Computed values

Crystal & Case & Method & Remark & Result \\
\hline
reaction Ru(tmm)(CO)3* → Ru(CO)3* + tmm* on Ru(0001) precovered with 7.5 H per nm² & 1.59 nm² cell, tmm: trimethylenemethane & harmonic transition-state theory on optB88-vdW//rev-vdW-DF2 & the same calculation in rev-vdW-DF2 missed its lab check on clean surfaces' barriers; an adsorbed state may be short-lived; DFT didn't follow the whole path; may be too fast, as any rise to the separated fragments isn't counted & log10 of the forward rate coefficient in s⁻¹ at 200 °C 7.8; log10 of the forward rate coefficient in s⁻¹ at 300 °C 8.6; log10 of the forward rate coefficient in s⁻¹ at 400 °C 9.1 \\
reaction Mo(Cp)* + H* → Mo* + CpH* on Mo(321) & - & harmonic transition-state theory on optB88-vdW//rev-vdW-DF2 & the same calculation in rev-vdW-DF2 missed its lab check on barriers; the saddle is only one stage's, and another may be higher; DFT didn't follow the whole path & log10 of the forward rate coefficient in s⁻¹ per surface site at 200 °C, for unit coverages of the reactants -4.5; log10 of the forward rate coefficient in s⁻¹ per surface site at 300 °C, for unit coverages of the reactants -1.3; log10 of the forward rate coefficient in s⁻¹ per surface site at 400 °C, for unit coverages of the reactants 0.9; log10(k$_{rev}$/s⁻¹) at 300 °C, per site at unit coverages 6.4 \\